tetragonal platinum(II) oxide by r²SCAN → reflectivity (450 nm) 38 %, reflectivity (550 nm) 33 %, reflectivity (633 nm) 29 %, reflectivity (650 nm) 28 %
hexagonal ordered Ba0.5Ca0.5Pt (P-6m2, hexagonal) by r²SCAN → reflectivity (450 nm) 36 %, reflectivity (550 nm) 28 %, reflectivity (633 nm) 34 %, reflectivity (650 nm) 36 %
tetragonal AlMgSn2Sr (I-4m2, tetragonal) by r²SCAN → reflectivity (450 nm) 57 %, reflectivity (550 nm) 56 %, reflectivity (633 nm) 53 %, reflectivity (650 nm) 53 %
rhombohedral AuBaPdZn (R3m, rhombohedral) by r²SCAN → reflectivity (450 nm) 42 %, reflectivity (550 nm) 53 %, reflectivity (633 nm) 59 %, reflectivity (650 nm) 60 %